Simulation summary

adsorbed SiH2I on the Co/Si-terminated (100) surface of CoSi at a cyclopentadienyl precoverage of 1.9 nm⁻², A = 1.56 nm²
functional: rev-vdW-DF2
net Bader charge on the adsorbate: 0.00 e
work function change on adsorption: 0.01 eV
highest harmonic wavenumber of the adsorbate: 2078 cm-1

adsorbed I atom on Cl-precovered Rh(111), Cl precoverage 6.0 × 10¹⁴ cm⁻², A = 1.01 nm²
functional: rev-vdW-DF2
net Bader charge on the adsorbate: 0.04 e
work function change on adsorption: -0.02 eV
highest harmonic wavenumber of the adsorbate: 129 cm-1